Calculated properties

crystal, space group, case, method, remark, result
Pt4S3Te5, P3m1, "I substituting for Te (site 2 of 5), 1 in 20", SCAN+rVV10, -, density of states N(E) averaged over approximately EF ± 0.4 eV 0.319 states/eV per atom
WSSe, "Pm, No. 6", "2D sheet, number of layers: 1", TASK, -, EA 3.56 eV
SrPdRuGe2, I-4m2, -, PET-MAD-S 1.6 (machine-learned potential), -, lowest zone-centre optic mode frequency (negative when imaginary) 120.3 cm-1
Sc4PdNi2Zn, R-3m, -, r2SCAN, -, enthalpy of formation -0.56 eV per atom
Au₂SnBi intermetallic, -, "(001) slab, t_film ≈ 8 Å, surface ∥ parent {10-10}_hex, In replacing the outermost Bi", PBEsol, -, workfunction 4.08 eV
Cs₂SiH₆, "P3̄m1, No. 164", "(112̄0) surface plane, thickness t = 8.6 Å", r2SCAN, -, EA 1.64 eV
iron monoboride (FeB), "Pnma, No. 62", "(0 0 1) surface plane, thickness t = 5.9 Å", CHGNet 0.3.0 (machine-learned potential), -, specific surface energy 1.72 J/m2
NbTi₂SiC₄, "P3m1, No. 156", -, PET-OMAD-S (machine-learned potential), -, volume per atom 12.5 Å³ per atom
WTiSiGe₃, "C2, No. 5", "(1 0 0) surface plane, thickness t = 10.5 Å", HSE06, -, workfunction 4.50 eV
Hg2Zn5S6Se, P1, "neutral Hg vacancy (next to 2 S and 2 Se), 28-atom cell, from the pure elements", r2SCAN+SOC, doubtful: it includes the strain energy of another functional's geometry, defect formation enthalpy ΔHf 2.21 eV
Sc₃HfC₂Sb₂, "P3m1, No. 156", -, PET-OMat-S (machine-learned potential), without LO-TO splitting, ω_max(Γ) 519 cm-1
La₈Sb₃As₂S₃, "C2/m, No. 12", -, r2SCAN, -, bulk modulus B 66 GPa
titanium selenide Ti₃Se₄, "C2/m, No. 12", "(1 1 0) surface plane, thickness t = 6.7 Å", HISS, doubtful: it includes the strain energy of another functional's geometry, specific surface energy 0.71 J/m2
lanthanum platinum gallium germanide La₂Pt₂GaGe₅, "Amm2, No. 38", -, WC, -, calculated band gap Eg 0.00 eV
ordered Cu₃Zn₀.₅Cd₀.₅Sn₂O₆, "I4mm, No. 107", -, vdW-DF2, doubtful: it includes the strain energy of another functional's geometry, enthalpy of formation -0.91 eV per atom
LaNiO₆At, "P312, No. 149", "neutral interstitial fluorine atom, 27-atom supercell", LC-ωPBE, -, calculated electronic gap between occupied and empty levels 5.784 eV; net spin magnetisation per cell 1 μ_B; largest local magnetic moment (spin contribution) 0.155 μ_B